Calculated properties

MACE-MPA-0 (machine-learned potential) predicts that MnGaSn (#107) (fixed MnAlSn cell) (remark: without LO-TO splitting) has a maximum zone-center phonon frequency (no LO-TO splitting) of 158 1/cm.
PET-OMat-S (machine-learned potential) predicts that BeZn₂O₃ (#44) (remark: without LO-TO splitting) has a maximum zone-center phonon frequency (no LO-TO splitting) of 726 1/cm.
PET-MAD-S 1.6 (machine-learned potential) gives Ir₃Al₅ (#10) (remark: without LO-TO splitting) a maximum zone-center phonon frequency (no LO-TO splitting) of 437 1/cm.
PET-OMat-S (machine-learned potential) predicts that MgZrPdZn (#216) (remark: without LO-TO splitting) has a maximum zone-center phonon frequency (no LO-TO splitting) of 250 1/cm.
PET-MAD-S 1.6 (machine-learned potential) predicts that In3Al3As2Sb4 (P3m1) (remark: without LO-TO splitting) has a maximum zone-center phonon frequency (no LO-TO splitting) of 348 1/cm.
DFT (PBEsol) predicts that V₂Al (#63) (ε_biax = +2% in the (010) plane) (remark: without LO-TO splitting) has a maximum zone-center phonon frequency (no LO-TO splitting) of 385 1/cm.
HISS predicts that LuInSe₂ (#160) (ε_biax = +0.5% in the (0001) plane) (remark: without LO-TO splitting) has a maximum zone-center phonon frequency (no LO-TO splitting) of 170 1/cm.
PET-MAD-S 1.6 (machine-learned potential) gives TiGaTa₂C₄ (#10) (remark: without LO-TO splitting) a maximum zone-center phonon frequency (no LO-TO splitting) of 757 1/cm.